reduced-density amorphous InGaZnO₄ (ρ = 5.24 g cm⁻³), Ga atom (bonded to 4 O; 3.65 Å from the defect) at interstitial H (charge +1; as a hydroxyl; nearest metals Zn at 2.4 Å, In at 2.6 Å, Zn at 2.6 Å, Zn at 2.8 Å and In at 2.9 Å)
functional: DFT (r2SCAN)
remark: such values missed their lab check; a learned potential made the glass
quadrupole coupling C_Q of ⁷¹Ga: 16.0 MHz
field-gradient asymmetry η: 0.73